Calculated properties

amorphous InGaZnO4, Ga atom (bonded to 4 O; 2.17 Å from the defect) at an O vacancy (charge +2; the missing O was bonded to 2 Ga and 1 Zn; nearest metals Zn at 1.8 Å, Ga at 2.2 Å, Ga at 2.3 Å, Zn at 2.9 Å and Zn at 3.4 Å)
functional: r²SCAN
remark: such values missed their lab check; a learned potential made the glass
quadrupole coupling C_Q of ⁷¹Ga: 8.2 MHz
field-gradient asymmetry η: 0.48